{"formula": "monoclinic Pd-Zn-Al compound Pd2Zn3Al2", "sg": "#12", "xc": "r²SCAN", "spectral extent of optical hyperbolicity [eV]": 0.00, "⟨ε2^inter⟩ (800–2500 nm)": 31}